{"compound": "isolated Li⁰–Ar⁰ atom pair", "system": "lowest electronic state found, unrestricted calculation", "method": "scalar-relativistic r²SCAN", "excess of α over β electrons at an interatomic distance of 2 Å": 1, "excess of α over β electrons at an interatomic distance of 2.2 Å": 1, "excess of α over β electrons at an interatomic distance of 2.4 Å": 1, "excess of α over β electrons at an interatomic distance of 2.6 Å": 1, "excess of α over β electrons at an interatomic distance of 2.8 Å": 1, "excess of α over β electrons at an interatomic distance of 3 Å": 1}
{"compound": "elementary step CCHCHC* + O* → CCHCC* + OH* on Rh(211)", "method": "r²SCAN+rVV10//rev-vdW-DF2", "remark": "not checked against measurements; the slab's lower magnetic state isn't used", "reaction energy at infinite separation of the adsorbed species [eV]": 0.45}
{"compound": "amorphous HfO2 with 6.7 OH per nm²", "system": "reaction O-H* + HfCpCl3 → O-HfCl3* + CpH (HfCpCl3 = trichloro(cyclopentadienyl)hafnium), 1.19 nm² cell, gas at 10 Pa", "method": "transition-state theory on r²SCAN+rVV10", "remark": "this method missed its lab check on sticking probabilities; one patch of a glass that a learned potential made", "log10(net TOF / s⁻¹) at 150 °C, without competing reactions": 1.4, "log10(net TOF / s⁻¹) at 250 °C, without competing reactions": 3.6, "log10(net TOF / s⁻¹) at 350 °C, without competing reactions": 4.0, "log10(net TOF / s⁻¹) at 450 °C, without competing reactions": 4.0}
{"compound": "H_i near the a-HfO2/a-SiO2 interface", "system": "4.0 Å from interface 2 in a-HfO2, bonded to 1 O for q = +1 and to 3 Hf for q = -1", "method": "HISS", "remark": "one site in one model; a metastable level in HSE06; the H stays a proton, with its electrons on the stack's own atoms; not converged with the cell's size; its depth differs with its charge; the same calculation in HSE06 missed its lab check", "Fermi level above the amorphous HfO2 VBM at which charge states 0 and -1 have equal formation energy [eV]": 3.60}
{"compound": "clean Ag(111) single-crystal surface", "system": "ordered monolayer of the thiol C12H10S (R-SH → RS* + ½ H2, R = biphenyl-4-yl)", "method": "r²SCAN+rVV10 on rev-vdW-DF2 geometries", "remark": "not checked against measurements; without the metal adatoms that real thiolates bind; a small difference, which magnifies errors", "reaction energy per additional molecule as coverage goes from 3.47 to 3.97 nm⁻² (negative if favourable) [eV]": -1.1, "reaction energy per additional molecule as coverage goes from 3.97 to 4.63 nm⁻² (negative if favourable) [eV]": -1.5}
{"compound": "hexagonal wurtzite GaN(0001) slab between the C-terminated (111) surfaces of two TaC electrodes shorted together", "system": "8 cation layers thick, rock-salt TaC strained to match the film, single domain", "method": "PBEsol with a finer k-mesh on r²SCAN+rVV10 geometries", "remark": "the same calculation in HSE06 missed its lab check; an interface reacted; in GaN, electron barriers came out too high and hole barriers too low", "electron Schottky barrier height with polarization pointing away from the interface [eV]": 0.49, "electron barrier height for polarization directed toward the interface [eV]": 1.25, "hole Schottky barrier height with polarization pointing away from the interface [eV]": 1.41, "Schottky barrier for holes ΦBp (P toward the contact) [eV]": 0.66}
{"compound": "amorphous In-Zn oxide (In:Zn = 5:1)", "system": "O atom (bonded to 4 In; 2.89 Å from the defect) at an O vacancy holding two H (charge 0; as two H on metals; the missing O was bonded to 4 In and 1 Zn; nearest metals Zn at 1.7 Å, In at 2.4 Å, In at 2.6 Å, In at 2.7 Å and In at 2.7 Å)", "method": "DFT-r2SCAN", "remark": "not checked against measurements; a learned potential made the glass; with the core hole its sign may differ", "initial-state O 1s core-level shift (CLS) from the mean O binding energy in the defect-free film [eV]": 0.32, "ΔEB(O 1s, initial state) with respect to the same site in the defect-free cell [eV]": -0.01}
{"compound": "a 6-atom Al cluster on bare ZrN(100)", "system": "lowest flat-lying form", "method": "r²SCAN+rVV10", "smallest Al-Al separation within the cluster [Å]": 3.02, "min. distance to a surface nitrogen atom [Å]": 2.00, "overall charge state of the cluster from Bader charge analysis [e]": 1.24, "sum of the Hirshfeld spin moments of the cluster atoms [μB]": 0.0, "adhesion energy of the cluster to the support, without cluster relaxation energy (positive = attractive) [eV]": 13.75}
{"compound": "the reaction CH2CHCH2* → CH2CH* + CH2* on Co/Si-terminated CoSi(100)", "method": "harmonic transition-state theory on r²SCAN+rVV10//rev-vdW-DF2", "remark": "the same calculation in rev-vdW-DF2 missed its lab check on barriers; the barrier may be too low, as DFT didn't follow the whole path; the slab's lower magnetic state isn't used", "base-10 logarithm of the forward reaction rate constant in s⁻¹ at 200 °C": 1.4, "base-10 logarithm of the forward reaction rate constant in s⁻¹ at 300 °C": 3.5, "base-10 logarithm of the forward reaction rate constant in s⁻¹ at 400 °C": 4.9, "log₁₀(k_−1/s⁻¹), reverse step, per site with θ = 1 for each reacting adsorbate, T = 300 °C": 6.3}
{"compound": "amorphous InGaZnO4", "system": "In atom (bonded to 5 O and 1 H; to 6 O without the defect; 1.98 Å from the defect) at an O vacancy holding one H (charge +1; as H on metal; the missing O was bonded to 3 In and 1 Ga; nearest metals In at 2.2 Å, Ga at 2.3 Å, In at 2.3 Å, In at 2.7 Å and Ga at 3.6 Å)", "method": "LAK on r²SCAN geometries", "remark": "such values missed their lab check, which had only other elements; a learned potential made the glass", "C_Q (e²qQ/h) of ¹¹⁵In [MHz]": 195}
{"compound": "polar orthorhombic (Pca21) ZrO2 with Y on 6.25% of the cation sites and compensating vacancies on 1.56% of the O sites", "system": "(001) film at -3% biaxial strain, one quasi-random Zr30Y2O63 cell, single domain, axis 1 the long one and 3 along the polarization as counted from fluorite", "method": "r²SCAN+rVV10", "clamped-ion C33 [GPa]": 443}
{"compound": "reaction of the [Fe(C3H2O4)(H2O)4]⁺ cation with the C3H2O4²⁻ dianion in water to produce [Fe(C3H2O4)2(H2O)2]⁻ plus 2 H2O", "system": "ligand, in any protonation state: malonate", "method": "PBE0-D3(BJ)/SMD//B3LYP-D4 with 12 explicit outer waters", "remark": "the same calculation in ωB97M-V/SMD missed its lab check; the method's mean absolute error on like measurements is 2.2 log units", "log K for binding at 25 °C": 8.2}
{"compound": "gaseous SiF2BrI⁺", "system": "doublet, cation of: bromodifluoroiodosilane", "method": "ωB97X-D3(BJ)", "net Hirshfeld charge on the Si atom [e]": 0.56, "Hirshfeld charge on each F atom [e]": -0.12, "net Hirshfeld charge on the Br atom [e]": 0.18, "net Hirshfeld charge on the I atom [e]": 0.51, "integrated spin density on the Si atom (Hirshfeld partitioning)": 0.01, "unpaired spin population on each fluorine from Hirshfeld analysis": 0.00}
{"compound": "isolated P⁰–Cl⁰ atom pair", "system": "lowest electronic state found, unrestricted calculation", "method": "scalar-relativistic CCSD(T)", "remark": "unlike r2SCAN's", "excess of α over β electrons at an interatomic distance of 0.4 Å": 2, "excess of α over β electrons at an interatomic distance of 0.45 Å": 2, "excess of α over β electrons at an interatomic distance of 0.5 Å": 2, "excess of α over β electrons at an interatomic distance of 0.6 Å": 2, "excess of α over β electrons at an interatomic distance of 0.7 Å": 2}
{"compound": "(111) surface of silicon with one F atop every top-layer Si atom", "system": "etch step (*Si)2SiF2 → the surface without it + SiF2(g) (SiF2 leaving; once the site has reacted with 1 F2), in-plane supercell area: 1.15 nm2", "method": "RPBE//r²SCAN+rVV10", "remark": "r2SCAN+rVV10 missed its lab check on desorption; an adsorbed atom starts beneath the surface; other bonds change too", "reaction energy to the separated products [eV]": 1.32, "desorption energy of the product molecule [eV]": -0.29}
{"compound": "monoclinic ZrO2", "space_group": "#14", "system": "Te substitutional on O (Te_O), O site, CN = 4 (Zr), d_avg = 2.21 Å, M = 1 μB (q = +5), 0 μB (q = +4), metastable at q = +5", "method": "DD-r²SCAN", "remark": "it has rearranged away from the named sites; one charge is never the lowest (negative U); an unsure charge correction; the host also self-traps holes; such values missed their lab check", "classical (Franck-Condon) emission energy for radiative hole capture at charge +4 [eV]": 0.28, "vertical photoionization energy for hole emission from charge state +5 [eV]": 2.33}